Simulation summary

[GGA-PBE] Hg1 S1 in P3221, trigonal: total magnetic moment per atom = 0.00 Bohr magnetons per atom
[HSE] Ga1 Lu3 O6 in P21/c, monoclinic: heat of formation = -3.15 eV per atom
[r²SCAN] Ba1 Cs1 P1 in P4/nmm, tetragonal: heat of formation = -0.86 eV per atom
[GGA-PBE] CrB-type SrGe: heat of formation = -0.62 eV per atom